Simulation summary

When a Ga atom (bonded to 4 O; 3.32 Å from the defect) at an O vacancy holding two H (charge 0; as two H on metals; the missing O was bonded to 2 In and 2 Zn; nearest metals Zn at 2.1 Å, In at 2.2 Å, Zn at 2.6 Å, In at 3.2 Å and Ga at 3.4 Å) in underdense amorphous InGaZnO4 of density 5.24 g/cm³ is calculated with HSE06 on r2SCAN geometries (remark: such values missed their lab check; a learned potential made the glass; includes a lasting rearrangement of the glass), the ⁷¹Ga quadrupolar coupling constant C_Q is 34.7 MHz.